{"formula": "cubic gallium arsenide (GaAs)", "sg": "F-43m, cubic", "case": "Zn interstitial at the Ga-core 30° Shockley partial dislocation, Burgers vector 1/6⟨112⟩, line along ⟨110⟩, glide plane (111), core structure: glide set, with its core atoms paired along the line, one defect per 16.0 Å of line", "xc": "r2SCAN meta-GGA", "remark": "not checked against measurements; includes the potential of a charged line, which depends on the cell", "Fermi level above the bulk VBM at which the defect at the core changes between charge states +2 and 0 [eV]": 0.55}
{"formula": "SiC", "sg": "P63mc", "case": "V on Si's site at the Si core of the basal 90° Shockley partial, 4H polytype, Burgers vector 1/3⟨1-100⟩, line along ⟨11-20⟩, glide plane (0001), core structure: glide set, with the double-period reconstruction, one defect per 12.3 Å of line", "xc": "r2SCAN meta-GGA", "remark": "not checked against measurements", "Fermi level above the bulk VBM at which the defect at the core changes between charge states +1 and 0 [eV]": 0.61, "Fermi level above the bulk VBM at which the defect at the core changes between charge states 0 and -1 [eV]": 1.59, "(+1/0) transition level above the bulk valence band maximum for the defect in bulk material [eV]": 0.98, "(0/-1) transition level above the bulk valence band maximum for the defect in bulk material [eV]": 1.76}
{"formula": "cubic silicon (Si)", "sg": "Fd-3m, cubic", "case": "interstitial molybdenum atom at the Frank partial dislocation bounding an extrinsic stacking fault, Burgers vector 1/3⟨111⟩, line along ⟨110⟩, fault plane (111), core structure: 5/7 ring, with every atom fourfold, one defect per 15.4 Å of line", "xc": "r2SCAN meta-GGA", "remark": "not checked against measurements", "(+1/0) transition level above the bulk valence band maximum for the defect in bulk material [eV]": 0.08}